compound  method  remark  energy of a surface-bond-breaking form relative to the ground-state intact form [eV]
Mn_5 on fully CH₃-terminated Si(111) (one CH₃ on each top Si atom)  r2SCAN+rVV10  this method missed its lab check; reactions weren't searched for, so a lower one may exist  -4.05